First-principles data

otherwise pristine GaAs(001)-(2×4)β2, reaction PH2* → PH* + H* (decomposition of an adsorbed fragment; the group's H moves to a surface As atom that is three or more bonds from its site, and its P atom bonds to a surface Ga atom that is two bonds from its site) at a threefold atom at the trench's edge and the dimer atom that it bears (Ga-PH2 and As-H), cell cross-section 2.55 nm² parallel to the surface / transition-state theory on RPBE//r²SCAN+rVV10 (remark: r2SCAN+rVV10 missed its lab check on barriers) / log10 of k in 1/s for the activated step at a temperature of 400 °C: 4.0 / log10 of k in 1/s for the activated step at a temperature of 550 °C: 5.4 / log10 of k in 1/s for the activated step at a temperature of 700 °C: 6.4
loss of one H atom from adsorbed AlH2Br to the surface, forming AlHBr* and H*, on Al-terminated Al3Ta(110) / harmonic transition-state theory on rev-vdW-DF2 (remark: this method missed its lab check on barriers) / log10 k_fwd (s⁻¹) at 200 °C: 6.3 / log10 k_fwd (s⁻¹) at 300 °C: 7.6 / log10 k_fwd (s⁻¹) at 400 °C: 8.6 / log10 of the reactive uptake coefficient per gas-surface collision at T = 300 °C: 0.0
monoclinic Al8Mo3 (C2/m, #12), hop of a host Mo atom into an adjacent Mo vacancy, Mo(4i) → equivalent site, d = 3.33 Å, fractional (Δx, Δy, Δz) = (-0.19, 0, -0.32), cell angle β = 101° / PBEsol (remark: not checked against measurements) / saddle-point energy relative to the initial state: 3.46 eV
bare NiAl(110), P atom (bonded to 3 H, and to Ni of the surface) of intact adsorbed PH3, coverage 1.08 per nm² / RPBE ΔSCF on r²SCAN+rVV10 geometries (remark: its lab check passed, but had no case like this) / binding energy of the P 2p3/2 photoemission line (zero at the Fermi level, calibrated using one measured line): 130.90 eV
the reaction Ru(CH2CHCHCH2)(CO)3(g) + 11 H2O(g) → Ru(s) + 7 CO2(g) + 14 H2(g) / r²SCAN+rVV10//rev-vdW-DF2 (remark: this method missed its lab check, putting depositions too far uphill) / ΔE_rxn (electronic): 4.74 eV / ΔG at 200 °C with each gas at 1 bar: -2.06 eV / ΔG at 300 °C with each gas at 1 bar: -2.98 eV / ΔG at 400 °C with each gas at 1 bar: -3.92 eV
amorphous SiO2 with 4.1 OH per nm², reaction O-[C4H12NSi]* + HfCp(NMe2)3 → O-Hf(C5H5)(NMe2)2* + [C4H12NSi]NMe2 (HfCp(NMe2)3 = (cyclopentadienyl)tris(dimethylamido)hafnium) at a full inhibitor layer of bis(dimethylamino)dimethylsilane (bound by SiMe2(NMe2)2 + H* → SiC4H12N* + C2H7N; 2.1 per nm²), 1.45 nm² cell / ωB97M-V//r²SCAN+rVV10 (remark: not checked against measurements; an unconfirmed saddle; one patch of a glass that a learned potential made; the slab has a lower form) / saddle-point energy relative to the isolated reactants: 1.32 eV / barrier height measured from the adsorbed state: 2.25 eV
diamond-cubic germanium (Fd-3m, #227), Hf interstitial migration, path: the lowest for long-range travel, charge +2 / r2SCAN (remark: this method missed its lab check) / activation volume for migration (positive when the barrier increases with pressure): 12.7 Å³ / rate of change of the diffusion barrier with equibiaxial tensile strain in the (001) plane: -74 meV/% / min. dE_m/dε over orientations (uniaxial stress ∥ [110], tensile ε > 0): -42 meV/% / (∂Em/∂ε)_max over orientations, uniaxial stress along [110], tension positive: -30 meV/%
amorphous indium gallium oxide with an atomic In:Ga ratio of 3:1, O vacancy (charge +1; the missing O was bonded to 1 In and 2 Ga; nearest metals Ga at 1.7 Å, In at 2.1 Å, Ga at 2.1 Å, Ga at 3.2 Å and In at 3.2 Å) / LAK on r²SCAN geometries (remark: not checked against measurements; a learned potential made the glass; this form is never the stable one in HSE06) / second-moment width √M2 of the full In, Ga and H ESR hyperfine envelope: 74.9 mT / standard deviation of the complete electron paramagnetic resonance line shape from hyperfine coupling to all indium, gallium and hydrogen nuclei but the single largest contributor: 43.9 mT / spin participation number divided by the number of atoms in the cell (N ≈ 180): 0.046